{"compound": "Cd1 O6 Pb1 S2", "space_group": "Pm, monoclinic", "system": "ε_biax = +1.5% in the (001) plane", "method": "revPBE", "electron effective mass [m_e]": 1.07}
{"compound": "Hf1 O6 Pb2 Ti1", "space_group": "P4mm, tetragonal", "method": "MS2", "electron effective mass [m_e]": 0.31}
{"compound": "LaLuAl2O6", "space_group": "P-3m1", "method": "DFT (PBE)", "electron effective mass [m_e]": 0.39}
{"compound": "GeSnBr2I2", "space_group": "R3m", "method": "rev-vdW-DF2", "electron effective mass [m_e]": 0.35}
{"compound": "HT-LiCoO₂", "system": "ε_biax = -1.5% in the (112̄0) plane", "method": "AM05", "electron effective mass [m_e]": 1.53}
{"compound": "Hf1 O6 Sr2 Ti1", "space_group": "I4/m, tetragonal", "method": "DFT (PBE)", "electron effective mass [m_e]": 0.77}
{"compound": "K1 Li1 Se6 Ta2", "space_group": "R3, rhombohedral", "method": "DFT (PBEsol)", "remark": "doubtful: the gap is so narrow that the bands may be inverted", "electron effective mass [m_e]": 0.37}
{"compound": "Ga1 O3 Sc1", "space_group": "R3, rhombohedral", "system": "at the lattice parameters of GaAlO₃", "method": "DFT (PBEsol)", "electron effective mass [m_e]": 1.57}
{"compound": "senarmontite (Sb₂O₃)", "system": "ε_biax = -0.5% in the (001) plane", "method": "rev-vdW-DF2", "electron effective mass [m_e]": 0.56}
{"compound": "B1 AgCl", "system": "ε_biax = +0.5% in the (001) plane", "method": "DFT-LDA", "electron effective mass [m_e]": 0.25, "lab value": "unstrained AgCl (Fm-3m): electron mass 0.43 m_e (polaron)"}
{"compound": "In2Al3P2As3", "space_group": "R3m", "method": "r²SCAN+D4", "electron effective mass [m_e]": 0.36}
{"compound": "As6 B5 Ga1", "space_group": "Pmm2, orthorhombic", "method": "DFT (PBEsol)", "remark": "doubtful: the gap is so narrow that the bands may be inverted", "electron effective mass [m_e]": 0.28}